Computed values

| crystal | case | functional | remark | result |
|---|---|---|---|---|
| freestanding HfO2 membrane with (110) faces and 6 cation layers, derived from the monoclinic P21/c polymorph | bare | LDA on r²SCAN+rVV10 geometries | not checked against measurements | E_surf (mean of both faces) 1.71 J/m²; excess energy over the monoclinic bulk crystal (space group P21/c) 673.2 meV per cation; magnitude of the vacuum potential step across the slab 0.00 eV |
| unsupported 2-cation-layer (001) slab cleaved from ferroelectric o-Hf0.5Zr0.5O2 (Pca21) | polar axis c, Hf and Zr in alternate planes, with 1 × (F⁻ added on the positive face and O replaced by F on the negative face) per 26 Å² cell | HSE06 on r²SCAN+rVV10 geometries | not checked against measurements; it may have no barrier to the lower form; only metastable | E_surf (mean of both faces, relative to the crystal and free HF and H2O at 0 K) 0.85 J/m²; energy with respect to the bulk monoclinic (P21/c) phase and isolated HF and H2O molecules at 0 K 771.0 meV per cation; ΔE_vac (P+ surface minus P− surface) 0.04 eV |
| a free-standing (100) film of 2 cation layers cut from polar orthorhombic (Pca21) ZrO2 | polar axis c, with 2 H2O taken up on each face per 26 Å² cell | LDA on r²SCAN+rVV10 geometries | the same calculation in r2SCAN+rVV10 missed its lab check | E_surf (mean of both faces, relative to the crystal and free H2O at 0 K) -0.48 J/m² |